First-principles data

According to r2SCAN meta-GGA, the (10-10) Hf5Mg3C surface in P63/mcm, no. 193 has a work function φ of 4.0 eV.

According to r2SCAN meta-GGA, the (11-24) surface of CeCuGe in P63/mmc has a work function φ of 3.2 eV.

At the r2SCAN meta-GGA level, the (10-1) surface of Sc3SiS2 in C2/m shows a work function φ of 3.4 eV.

At the r2SCAN meta-GGA level, the (100) AgMg4Sr surface in Cmcm, no. 63 shows a work function φ of 3.3 eV.